(001)-oriented SrZrO₃ surface [#62], film thickness 8.6 Å | TPSS (remark: doubtful: it includes the strain energy of another functional's geometry) | surface energy σ: 1.16 J m-2
ordered Cd₀.₇₅Mg₀.₂₅S₀.₅Se₀.₅ [#35], neutral Cd self-interstitial, supercell size: 32 atoms, reference: pure elements | r²SCAN | defect formation enthalpy ΔH_f: 2.78 eV
corundum-type Ti2O3 [R-3c], (0001) surface, 7.0 Å film | r²SCAN | DOS near E_F (about ±0.2 eV): 1.252 states/eV per atom
(001)-oriented Y₂CdZrO₆ surface [#14], film thickness 11.5 Å | GGA-PBE | average distance from each atom to its closest neighbor: 2.119 Å | film thickness measured between the outermost atomic centers: 10.24 Å | shortest interatomic distance: 1.932 Å
(001)-oriented LiCoAs surface [#129], film thickness 6.1 Å | GGA-PBEsol | workfunction: 3.05 eV
(010)-oriented GeSi₂ surface [#44], film thickness: 5.9 Å, termination: H | HSE06@PBE | E_vac − E_VBM: 5.23 eV
HfTe2, P substituting for Te in a sheet, 1 in 24 | MACE-MPA-0 (machine-learned potential) | substitution energy E_sub: 0.33 eV
(010)-oriented ordered Si₀.₂₅Ge₀.₇₅ surface [#44], film thickness: 13.1 Å, termination: H | GGA-PBEsol | E_vac − E_CBM: 3.96 eV
HfZrTaSe6 [Cm] | DFT-LDA | DOS near E_F (about ±0.2 eV): 0.329 states/eV per atom
ordered Mg₀.₅Zn₀.₅O [#156], F on the O site (next to 1 Mg and 3 Zn), 16.7% F doping | GGA-PBE | lattice parameter a: 3.343 Å | lattice constant c: 5.356 Å | average distance from the impurity site to the 4 nearest atoms: 2.214 Å | ΔV/V (per-atom volumes): 5.845 %
BiSbTe3 [R3m], sheet, 3 layers | DFT-LDA (remark: doubtful) | E_vac − E_VBM: 4.82 eV
ZrTe₂O₈ [#164] | PET-OMAD-S+D3(BJ) (machine-learned potential) | Γ-point frequency of the computational cell's topmost phonon branch: 947.4 cm⁻¹
ordered HfSnS₁.₅Se₂.₅ [#6], Cl on the Se site (site 2 of 5), 1 of 10 replaced | PET-OMat-S+D3(BJ) (machine-learned potential) | substitution energy E_sub: -1.40 eV
ordered MgI₀.₂₅Br₁.₇₅, freestanding sheet | SevenNet-l3i5 (machine-learned potential) (remark: doubtful: the cell and its end members may not have kept one structure) | mixing energy relative to isostructural MgI₂ and MgBr₂ sheets: 6.274 meV per atom
(010)-oriented Mg₂ZnSi₃N₆ surface [#8], film thickness 4.6 Å | GGA-PBE | surface energy σ: 1.30 J m-2
TiCu2 [Cmcm], (001) surface, 8.7 Å film | EAM (force field) | surface energy σ: 1.56 J m-2